Calculated properties

Task: estimate the DFT (r2SCAN) result for Nb2V3Ru3 (Cmmm).
Answer: crystal density 9.174 g/cm^3, average nearest-neighbor distance 2.648 Å, unit-cell edge length a 6.168 Å, b 8.669 Å, c 4.346 Å and average bond length from V to its 8 closest atoms 2.657 Å

Q: What does DFT (r2SCAN) give for ZrPd2Si2 (I4/mmm)?
A: The crystal density is 7.558 g/cm^3, the average nearest-neighbor distance is 2.482 Å and the average bond length from Pd to its 4 closest atoms is 2.424 Å.

Q: What does DFT (r2SCAN) give for Ag2Hg4InGaSe8 (Pm)?
A: The crystal density is 6.794 g/cm^3, the average nearest-neighbor distance is 2.558 Å, the unit-cell edge length a is 7.438 Å, the b is 8.559 Å, the c is 7.478 Å and the lattice angle β of the conventional cell is 109.6 deg.

Q: What does hybrid DFT (HSE06) give for HfSi2C3 (Imm2)?
A: The crystal density is 6.279 g/cm^3, the average nearest-neighbor distance is 1.924 Å and the average bond length from Hf to its 4 closest atoms is 2.153 Å.

Q: What does DFT (r2SCAN) give for Mg3TaTi2Os6 (Cmmm)?
A: The crystal density is 13.72 g/cm^3, the average nearest-neighbor distance is 2.661 Å, the unit-cell edge length a is 4.403 Å, the b is 13.21 Å, the c is 6.205 Å and the average bond length from Ta to its 8 closest atoms is 2.666 Å.

Q: What does hybrid DFT (HSE06) give for Ac4Cu3AgO4SeS3 (Cm)?
A: The crystal density is 7.887 g/cm^3, the average nearest-neighbor distance is 2.452 Å, the unit-cell edge length a is 8.273 Å, the b is 8.279 Å, the c is 9.786 Å and the lattice angle β of the conventional cell is 114.7 deg.

Q: What does DFT (r2SCAN) give for Ca2PdO4 (Fd-3m)?
A: The crystal density is 4.157 g/cm^3, the average nearest-neighbor distance is 2.089 Å, the unit-cell edge length a is 9.286 Å and the average bond length from Pd to its 4 closest atoms is 1.992 Å.

Q: What does DFT (r2SCAN) give for AgAu3C4N4S4 (P1)?
A: The crystal density is 5.012 g/cm^3, the average nearest-neighbor distance is 1.499 Å, the unit-cell edge length a is 6.074 Å, the b is 6.183 Å, the c is 8.319 Å and the mean nearest-neighbor distance dNN(Ag) is 2.084 Å.

Q: What does DFT (r2SCAN) give for Au3Zn8 (C2/m)?
A: The crystal density is 11.34 g/cm^3, the average nearest-neighbor distance is 2.711 Å, the unit-cell edge length a is 8.751 Å, the b is 3.856 Å, the c is 9.982 Å and the lattice angle β of the conventional cell is 104.3 deg.

Task: estimate the DFT (r2SCAN) result for Co2AlSiGe2 (P-4m2).
Answer: crystal density 6.319 g/cm^3, average nearest-neighbor distance 2.385 Å, average bond length from Si to its 4 closest atoms 2.387 Å and average bond length from Al to its 4 closest atoms 2.387 Å

Q: What does DFT (r2SCAN) give for Pd2CdIn5 (Amm2)?
A: The crystal density is 8.702 g/cm^3, the average nearest-neighbor distance is 2.796 Å, the unit-cell edge length a is 8.744 Å, the b is 4.003 Å, the c is 9.806 Å and the average bond length from In to its 3 closest atoms is 2.832 Å.

Task: estimate the DFT (r2SCAN) result for Ba3SrPd2Au (R3m).
Answer: crystal density 6.519 g/cm^3, average nearest-neighbor distance 3.283 Å, unit-cell edge length a 5.478 Å, c 26.74 Å, average bond length from Sr to its 5 closest atoms 3.296 Å and average bond length from Ba to its 5 closest atoms 3.355 Å

Task: estimate the DFT (r2SCAN) result for Ti10AlGa (C2/m).
Answer: crystal density 4.764 g/cm^3, average nearest-neighbor distance 2.853 Å, unit-cell edge length a 8.108 Å, b 8.068 Å, c 6.458 Å and lattice angle β of the conventional cell 108.3 deg

Task: estimate the DFT (r2SCAN) result for Sc2ZrNiCu2Ga3 (Amm2).
Answer: crystal density 6.696 g/cm^3, average nearest-neighbor distance 2.590 Å, unit-cell edge length a 3.451 Å, b 12.03 Å, c 6.883 Å and average bond length from Ga to its 12 closest atoms 2.844 Å

Task: estimate the DFT-PBEsol result for PdPt4Te (Cm).
Answer: crystal density 17.38 g/cm^3, average nearest-neighbor distance 2.716 Å, unit-cell edge length a 8.394 Å, b 4.763 Å, c 5.568 Å and lattice angle β of the conventional cell 119.4 deg

Q: What does DFT (r2SCAN) give for Nb2AgAuIn2 (Amm2)?
A: The crystal density is 10.60 g/cm^3, the average nearest-neighbor distance is 2.768 Å, the average bond length from Au to its 11 closest atoms is 2.970 Å and the average bond length from Ag to its 11 closest atoms is 2.950 Å.

Task: estimate the DFT (r2SCAN) result for Sr4Mg4GaSiSn2 (Pm).
Answer: crystal density 3.796 g/cm^3, average nearest-neighbor distance 3.032 Å, unit-cell edge length a 9.182 Å, b 4.656 Å, c 9.183 Å and lattice angle β of the conventional cell 119.3 deg

Q: What does DFT (r2SCAN) give for Zr2Nb2Fe4As3P (Pm)?
A: The crystal density is 8.313 g/cm^3, the average nearest-neighbor distance is 2.431 Å, the unit-cell edge length a is 6.350 Å, the b is 3.767 Å, the c is 7.077 Å and the lattice angle β of the conventional cell is 90.17 deg.

Q: What does DFT (r2SCAN) give for ZrTi3Mo4Ge4 (Pm)?
A: The crystal density is 7.743 g/cm^3, the average nearest-neighbor distance is 2.588 Å, the unit-cell edge length a is 6.865 Å, the b is 3.443 Å, the c is 8.247 Å and the lattice angle β of the conventional cell is 90.11 deg.

Q: What does DFT (r2SCAN) give for ZnCd4S3Se2 (Immm)?
A: The crystal density is 6.195 g/cm^3, the average nearest-neighbor distance is 2.679 Å, the unit-cell edge length a is 3.843 Å, the b is 5.517 Å, the c is 19.45 Å and the average bond length from Cd to its 6 closest atoms is 2.771 Å.

Task: estimate the DFT (r2SCAN) result for AlIn2Si3C3N3 (P31m).
Answer: crystal density 4.905 g/cm^3, average nearest-neighbor distance 1.879 Å, unit-cell edge length a 5.548 Å, c 5.321 Å, average bond length from Al to its 4 closest atoms 1.910 Å and average bond length from In to its 4 closest atoms 2.145 Å

Q: What does DFT-PBEsol give for Ni10SiGe (P-1)?
A: The crystal density is 9.017 g/cm^3, the average nearest-neighbor distance is 2.427 Å, the unit-cell edge length a is 4.218 Å, the b is 5.543 Å, the c is 6.041 Å and the average bond length from Si to its 12 closest atoms is 2.450 Å.

Task: estimate the hybrid DFT (HSE06) result for K8Au4P2BiSb (Imm2).
Answer: crystal density 4.793 g/cm^3, average nearest-neighbor distance 2.943 Å, unit-cell edge length a 10.29 Å, b 13.20 Å, c 7.619 Å and average bond length from Bi to its 2 closest atoms 2.751 Å

Task: estimate the DFT (r2SCAN) result for Ba2SrAu3O6 (C2/m).
Answer: crystal density 6.583 g/cm^3, average nearest-neighbor distance 2.088 Å, unit-cell edge length a 7.128 Å, b 12.34 Å, c 6.471 Å and lattice angle β of the conventional cell 111.6 deg

Q: What does hybrid DFT (HSE06) give for BaPbMgF6 (Cmcm)?
A: The crystal density is 6.163 g/cm^3, the average nearest-neighbor distance is 2.193 Å, the unit-cell edge length a is 5.620 Å, the b is 16.49 Å, the c is 5.616 Å and the average bond length from Ba to its 12 closest atoms is 2.864 Å.

Q: What does DFT (r2SCAN) give for Mg4RhAu (P2/m)?
A: The crystal density is 6.228 g/cm^3, the average nearest-neighbor distance is 2.732 Å, the average bond length from Rh to its 8 closest atoms is 2.737 Å and the average bond length from Au to its 8 closest atoms is 2.737 Å.

Q: What does DFT (r2SCAN) give for Hf5ZrP2As2 (Amm2)?
A: The crystal density is 10.15 g/cm^3, the average nearest-neighbor distance is 2.579 Å, the unit-cell edge length a is 9.033 Å, the b is 3.556 Å, the c is 12.18 Å and the average bond length from Hf to its 4 closest atoms is 2.659 Å.

Task: estimate the DFT (r2SCAN) result for Ti3RhIr8 (P2/m).
Answer: crystal density 17.34 g/cm^3, average nearest-neighbor distance 2.716 Å, unit-cell edge length a 5.443 Å, b 3.846 Å, c 8.601 Å and lattice angle β of the conventional cell 108.3 deg

Task: estimate the DFT-PBEsol result for ZnHgSSe (Cc).
Answer: crystal density 6.606 g/cm^3, average nearest-neighbor distance 2.412 Å, unit-cell edge length a 8.166 Å, b 8.164 Å, c 6.970 Å and lattice angle β of the conventional cell 125.3 deg

Q: What does rVV10 give for HfSn2S2Te3Se (P1)?
A: The crystal density is 5.923 g/cm^3, the average nearest-neighbor distance is 2.729 Å, the unit-cell edge length a is 3.885 Å, the b is 7.320 Å, the c is 9.833 Å and the average bond length from Sn to its 6 closest atoms is 2.878 Å.

Q: What does DFT (r2SCAN) give for RbKTlFeO4 (I-4) (remark: not the ground state)?
A: The crystal density is 5.155 g/cm^3, the average nearest-neighbor distance is 2.142 Å, the unit-cell edge length a is 6.034 Å, the c is 7.940 Å, the average bond length from K to its 4 closest atoms is 2.814 Å and the average bond length from Rb to its 4 closest atoms is 2.762 Å.

Task: estimate the DFT-PBEsol result for Sr4CaCdP2Bi2 (P4/mmm).
Answer: crystal density 4.886 g/cm^3, average nearest-neighbor distance 2.906 Å, unit-cell edge length a 5.747 Å, c 10.11 Å and average bond length from P to its 6 closest atoms 2.760 Å